Task: estimate the r²SCAN+rVV10 result for a vacuum-separated ZrO2 (011) slab containing 8 cation planes and constructed from the non-centrosymmetric orthorhombic structure (space group Pca2_1) (polar axis [001], (1×2) surface cell of 76 Å² with 1 × (F⁻ adsorbed on the P+ surface, F substituted for O on the P− surface)) (remark: not checked against measurements; it may have no barrier to the lower form; only metastable).
Answer: interlayer spacing between cation layers 1 and 2 (numbered from the positively polarized surface) 1.459 angstrom, interlayer spacing between cation layers 2 and 3 (numbered from the positively polarized surface) 1.954 angstrom, interlayer spacing between cation layers 3 and 4 (numbered from the positively polarized surface) 1.770 angstrom, interlayer spacing between cation layers 4 and 5 (numbered from the positively polarized surface) 1.849 angstrom, interlayer spacing between cation layers 5 and 6 (numbered from the positively polarized surface) 1.752 angstrom and interlayer spacing between cation layers 6 and 7 (numbered from the positively polarized surface) 1.956 angstrom

Q: What does r²SCAN+rVV10 give for a slab model of the tetragonal Hf0.5Zr0.5O2 (001) surface (P42/nmc, free-standing, 6 cation layers) (indexed on a 3.6 × 3.6 × 5.2 Å cell, Hf and Zr in alternate planes, at +1.5% biaxial strain, bare, held to its symmetry) (remark: not checked against measurements; keeps its phase only while its symmetry is held)?
A: The interlayer separation Δz between cation planes 1 and 2 (plane 1 at the surface, two-face average) is 2.619 angstrom, the interlayer separation Δz between cation planes 2 and 3 (plane 1 at the surface, two-face average) is 2.599 angstrom and the interlayer separation Δz between cation planes 3 and 4 (plane 1 at the surface, two-face average) is 2.590 angstrom.

Q: What does r²SCAN+rVV10 give for a vacuum-separated HfO2 (101) slab containing 8 cation planes and constructed from the non-centrosymmetric orthorhombic structure (space group Pca2_1) (polar along c, peroxide formed by adding 3 O to each face of the 36 Å² cell) (remark: not checked against measurements; it may have no barrier to the lower form; only metastable)?
A: The interlayer spacing between cation layers 1 and 2 (numbered from the positively polarized surface) is 1.892 angstrom, the interlayer spacing between cation layers 2 and 3 (numbered from the positively polarized surface) is 1.803 angstrom, the interlayer spacing between cation layers 3 and 4 (numbered from the positively polarized surface) is 1.828 angstrom, the interlayer spacing between cation layers 4 and 5 (numbered from the positively polarized surface) is 1.824 angstrom, the interlayer spacing between cation layers 5 and 6 (numbered from the positively polarized surface) is 1.892 angstrom and the interlayer spacing between cation layers 6 and 7 (numbered from the positively polarized surface) is 1.836 angstrom.